FeRuHfGe in F-43m by vdW-DF2 => mean atomic volume 15.5 A^3/atom
KRbBr2F2 in Cmcm by HSE06 => longitudinal sound speed in the polycrystalline material 2.897 km s⁻¹, polycrystalline shear wave velocity 1.393 km s⁻¹, ΘD (elastic) 156.8 K
TaCuIr2 in Fm-3m by HSE06 => calculated Eg 0.00 eV
zinc-blende GaAs in F-43m, +2% biaxial strain in the (110) plane by HSE06 => calculated Eg 0.98 eV [experiment: unstrained GaAs (cubic, F-43m): band gap = 1.4 eV (298 K)]
MgCa2TeO6 in C2/m by r2SCAN (remark: doubtful) => harmonic average of the effective mass of holes over crystal directions 1.799 m₀
Al4TeSeS2 in R3m by rVV10 => bulk modulus K 32 GPa
Ru2MoW in Cmmm by PBEsol => bulk modulus K 316 GPa
ScLa2Si2 in Immm by optB86b-vdW => density of states within about 0.2 eV of the Fermi energy 1.026 states/eV per atom
Hf2N2O in I4/mmm by HSE06+BSE => binding energy of the first direct exciton 0.326 eV, E_opt (first bright exciton) 3.007 eV, refractive index at λ = 589 nm from the Bethe–Salpeter equation 2.429
Rh4PtIr3 in R-3m by HSE06 => polycrystalline shear wave velocity 3.235 km s⁻¹, ΘD (elastic) 445.9 K
IrPTe in Pca21 by PBEsol => effective mass of electrons 0.55 m₀
CsLi2RhCl6 in R-3 by HSE06 => calculated direct band gap 3.800 eV
Pb4SeTe3 in Pmmm by HSE06 => calculated direct band gap 0.759 eV
GaInNa2S4 in I-4 by PET-OMAD-S (machine-learned potential) => formation energy per atom -0.91 eV per atom
VCu3S2Te2 in Cmm2 by MS-PBEl => calculated direct band gap 1.092 eV
Ag2InGaF6 in C2/m by HSE06 (remark: without LO-TO splitting) => maximum zone-center phonon frequency (no LO-TO splitting) 526 cm⁻¹
Al2BP3 in P3m1 by PBEsol+D3 => mean atomic volume 17.4 A^3/atom
ZnCdGa4O8 in F-43m by PBEsol+D3(BJ) (remark: doubtful: it includes the strain energy of another functional's geometry) => formation energy per atom -1.82 eV per atom
Ti2VSi3 in Amm2 by HSE06 => mean atomic volume 13.8 A^3/atom
Cu2HgSnTe4 in I-42m, +0.75% shear strain between [110] and [001] by MACE-MPA-0 (machine-learned potential) => lowest optical phonon frequency at Γ (imaginary shown as negative) 38.80 cm⁻¹
SnPt2Y2 in Immm by PBEsol => bulk modulus K 120 GPa
BiAu2In in Pm, P = 8 GPa by PBEsol => a-axis length 3.812 angstrom, unit-cell parameter b 4.122 angstrom, lattice parameter c 5.590 angstrom, calculated density 14.38 g/cc, mean nearest-neighbour distance 2.796 angstrom
Li2AgPS4 in I-42m by M06-2X => calculated Eg 5.62 eV
AlBa2AsO6 in Fm-3m by LDA (VWN) (remark: doubtful) => harmonic average of the effective mass of holes over crystal directions 1.010 m₀
ScC3O6H3 in R3m by DD-RSH-CAM => calculated Eg 7.56 eV
FeLiF4 in Cmmm, [100] axis strained by +1.6%, remaining dimensions unchanged by PBEsol => magnetization M 0.00 μB per atom
niobium metal in Fddd, ε_biax = +1.5% in the (010) plane by EAM (force field) => strain energy per atom 4.419 meV/atom, average in-plane stress (σxx + σyy)/2 (tensile > 0) 2.512 GPa
Si2CGe in Pmn21, +2.4% [010] uniaxial strain by BEEF-vdW => mean atomic volume 15.2 A^3/atom
LaCsSe2 in R-3m by vdW-DF-C09 => mean atomic volume 34.9 A^3/atom
VTiHfN3 in P3m1 by PET-OMat-S (machine-learned potential) => elastic constant C44 169.0 GPa, ν_VRH 0.259, longitudinal sound speed in the polycrystalline material 6.938 km s⁻¹, polycrystalline shear wave velocity 3.959 km s⁻¹, ΘD (elastic) 605.6 K
gamma-TiCu in P4/nmm, -3% biaxial strain in the (110) plane by r2SCAN (remark: without LO-TO splitting) => maximum zone-center phonon frequency (no LO-TO splitting) 332 cm⁻¹
TlGaSSe in C2/m, +1.5% uniaxial strain along [100] by HSE06 => calculated direct band gap 1.424 eV